Calculated properties

We ran LAK with a full core hole on r2SCAN geometries on an O atom (neighbours Ga at 1.85 Å (which has 4 O), Ga at 1.92 Å (5 O), Ga at 1.94 Å (4 O)) in indium gallium oxide (amorphous, 1 In per 5 Ga) (no defects, quench #2, broadening = 1 eV, energy calibrated to expt. ZnO peak) (remark: not checked against measurements; a learned potential made the glass) and found that its O K-edge XAS peak cross-section (1st of 3 peaks) is 1.50 Mb, its O K-edge absorption cross section at the 2nd of 3 peaks is 0.51 Mb and its O K-edge XANES intensity at the top of peak 3 of 3 (as a cross section) is 0.53 Mb.
We ran r2SCAN on a F–Mg defect pair (F_O–Mg_Zr) in baddeleyite (O₂Zr) (lowest-energy configuration for each charge state) (remark: not checked against measurements) and found that its ΔV_rel (q = -1, EF = EV) is 0.9 Å^3, its relaxation volume in charge state -1 with the Fermi level at the conduction band minimum is 0.8 Å^3, its biaxial strain coefficient of the formation energy ((001) plane, tensile strain positive) in charge state -1, Fermi energy at the valence-band maximum is 14 meV/% and its strain derivative of the defect formation energy under uniaxial tension along [100], charge state -1, Fermi level at the VBM is -47 meV/%.
When one extra Sr atom in amorphous SiC:H containing 42% H (net charge +2, Fermi energy at midgap, cell average over ground-state sites) is calculated with r2SCAN (remark: not checked against measurements; the glass is a bond-switching model), the dissolution energy relative to bulk Sr is 0.79 eV and the E_sol (ref. free Sr atom) is -1.04 eV.
We ran LAK ΔSCF on r2SCAN geometries on an O atom (neighbours Zn at 1.94 Å (which has 4 O), Zn at 1.97 Å (4 O), In at 2.08 Å (5 O), Zn at 2.47 Å (5 O); 3.86 Å from the defect) at an O vacancy (charge +2; the missing O was bonded to 1 In and 3 Zn; nearest metals Zn at 1.9 Å, Zn at 2.1 Å, In at 2.5 Å, Zn at 2.6 Å and Zn at 3.1 Å) in a-In–Ga–Zn–O with cation ratio In:Ga:Zn = 2:1:3 (remark: not checked against measurements; a learned potential made the glass; without the cell's charged background, about 0.2 eV higher per unit of positive charge) and found that its oxygen 1s core-level binding energy minus its mean value in the film without defects is -0.61 eV.
When an ordered alloy with Pb on 1 of 16 Ge sites in Ge (Fd-3m) (neutral Ge15Pb cell of symmetry F-43m, in shear on (111) along [11-2], other stresses relaxed) is calculated with r2SCAN, the ε⊥ (normal to the slip plane) at shear strain γ = 21% is 0.4 %, the ε⊥ (normal to the slip plane) at shear strain γ = 24.5% is 0.5 %, the ε⊥ (normal to the slip plane) at shear strain γ = 28% is 0.4 %, the ε⊥ (normal to the slip plane) at shear strain γ = 31.5% is 0.3 %, the ε⊥ (normal to the slip plane) at shear strain γ = 35% is 0.0 % and the ε⊥ (normal to the slip plane) at shear strain γ = 38.5% is -0.3 %.
We ran PBEsol ΔSCF on HSE06 geometries on an O atom (bonded to 3 Hf at 1.96 to 2.17 Å; 3.1 Å from the defect's centre; 5.8 Å into the amorphous HfO2 from the other interface) at an O vacancy (charge +2; 3.7 Å into the amorphous HfO2 from the interface) in a stack of amorphous HfO₂/amorphous InGaZn₄O₇ heterostructure (remark: atoms' shifts narrowly missed their lab check; one small model of the interface; includes a wider rearrangement of the stack; atoms move off their sites; the defect has rebonded away from its first site) and found that its ΔBE (O 1s, same atom, with defect minus without) is 0.52 eV, its O 1s core-level shift in the initial-state approximation, with respect to the same atom in the absence of the defect is 0.42 eV and its core-hole screening contribution to the O 1s shift with respect to the same atom in the absence of the defect is 0.10 eV.
We ran r2SCAN+rVV10 on initially bare tetragonal SrTiO3(001), TiO2-ended, after adsorbing 0.8 HCl per nm² (1.21 nm² cell) (remark: from a provisional projection) and found that its mean ICOHP of the intact back bonds to Sr, Ti before the modification (surface O bonded to 1 H of the added atoms) is -2.64 eV and its mean ICOHP of the intact back bonds to Sr, Ti after the modification (surface O bonded to 1 H of the added atoms) is -1.51 eV.
We ran PBEsol on HSE06 geometries on a C–La defect pair (C_O–La_Hf) in monoclinic HfO₂ (charge -2, spin 1/2, on the O site with 4 Hf at a mean 2.20 Å, about C1 symmetry, nucleus: La with 6 O at 2.25 to 2.46 Å and 1 C at 2.37 Å, part of the defect, 2.37 Å from the atom with the most spin) (remark: the isotropic part lacks core polarization) and found that its A_iso(¹³⁹La) is 269 MHz and its axial component T of the ¹³⁹La A-tensor (A∥ = a_iso + 2T) is 76.7 MHz.
When the gas-phase abstraction Ru(CH3)Cp(CO)2 + CH3 → Ru(CH2)Cp(CO)2 + CH4 is calculated with r2SCAN-D4//ωB97X-D3(BJ) (remark: the same calculation in ωB97M-V missed its lab check on transition metals' reaction enthalpies), the reaction enthalpy ΔHr (298 K) is -22.9 kJ/mol.
We ran ωB97X-D3(BJ) on the activated complex through which SiHCl₃ oxidatively adds to PtCl₂(CO) in the gas phase to yield PtH(SiCl₃)Cl₂(CO) (on the singlet potential energy surface) and found that its imaginary-mode wavenumber (magnitude) is 135 cm-1, its platinum–chlorine interatomic distance for the additional bond joining the reactants is 2.75 angstrom, its Pt–Cl Mayer BO (additional inter-reactant bond) is 0.18 and its sum of Hirshfeld atomic charges Σq over the fragment from reactant 1 is -0.14 e.
When the post-reaction complex of the ligand exchange WO₂Cl₂ + GeH₄ → WH(O)₂Cl + GeH₃Cl in the gas phase (spin singlet) is calculated with PW6B95-D3(BJ)//ωB97X-D3(BJ) (remark: not checked against measurements), the 298 K enthalpy referenced to the isolated reactants is 38.2 kJ/mol.
When a Ga–S defect pair (Ga_As–S_As) in ZB AsGa (charge 0, spin 1/2, about C1 symmetry, nucleus: As with 4 Ga at 2.45 to 2.49 Å, 3.94 Å from the atom with the most spin) is calculated with DD-PBE0 on HSE06 geometries (remark: sensitive to the k-mesh; the isotropic part lacks core polarization), the ⁷⁵As isotropic hyperfine coupling constant a_iso is 50.8 MHz and the b(⁷⁵As) (anisotropic hf term, A∥ = a + 2b) is 22.6 MHz.